Calculated properties

pyrite PtP2 / HSE06 / computed band gap E_g 1.80 eV
Mn4Pd3Cu (P4/mmm) / PBEsol+DMFT (remark: not the ground state) / long-time d-shell moment in the paramagnet (maximum over sites) 3.982 Bohr magnetons / maximum short-time (τ = 0) d-shell moment 4.060 Bohr magnetons
Co4Pt (I4/m) / WC / DOS within ~0.4 eV of E_F 1.180 states/eV per atom / electron spin polarization in an energy window around E_F -59.14 % / largest on-site spin moment 1.739 Bohr magnetons
SnZnS2 (R3m) / rev-vdW-DF2 / hole conductivity effective mass (directional harmonic mean) 0.560 m_0 / G_Hill 15.38 GPa / modulus of elasticity (Hill average) 38.89 GPa / elastic constant C11 83.55 GPa / elastic constant C12 29.52 GPa
NaCl-type GaN, (110) plane strained biaxially by +4.5%, remaining dimensions unchanged / HSE06 / lowest Γ-point phonon frequency excluding acoustic modes (imaginary reported as negative) -150.3 cm-1
LaPdIrGe2 (I-4m2) / SevenNet-0 (machine-learned potential) / compression modulus 111 GPa
TaMo3S4Se4 (P3m1) / rVV10 / DOS within ~0.4 eV of E_F 0.226 states/eV per atom / G_Hill 30.19 GPa / modulus of elasticity (Hill average) 76.12 GPa / elastic constant C11 173.9 GPa / elastic constant C12 52.47 GPa / elastic constant C13 12.53 GPa
NbVAu2 (P4/mmm), (110) in-plane biaxial strain of +1.5% / optB88-vdW / lowest Γ-point phonon frequency excluding acoustic modes (imaginary reported as negative) 67.39 cm-1